Simulation summary

Crystal & System & Functional & Remark & In 1s BE shift (initial state only) vs. mean In BE of the defect-free film [eV] & Initial-state ΔBE(In 1s) vs. the same atom without the defect [eV] \\
\hline
low-density a-InGaZnO4 (ρ = 4.75 g/cm³) & In atom (bonded to 5 O; 3.10 Å from the defect) at interstitial H (charge -1; as H on metal; nearest metals Ga at 1.6 Å, In at 2.9 Å, Zn at 2.9 Å, In at 3.1 Å and Zn at 3.1 Å) & r2SCAN & not checked against measurements; a learned potential made the glass; the structure isn't a minimum in HSE06; usually not the lowest form at this charge; includes a lasting rearrangement of the glass; without the cell's charged background, about 0.2 eV higher per unit of positive charge; with the core hole its sign may differ & -0.30 & -0.03 \\